First-principles data

When one Au adatom on the Cu(111) surface biaxially compressed by 1.5% is calculated with r2SCAN+rVV10, the d_min(adatom–Cu) at the saddle point of the lowest-energy hopping path is 2.45 Å, the vertical distance above the clean surface's outermost atom at the saddle of the minimum-barrier hop is 2.00 Å, the Bader charge at the saddle point for the most favorable hop is -0.30 e and the magnitude of the adatom's Hirshfeld spin moment at the transition state of the lowest-barrier hop is 0.00 μ_B.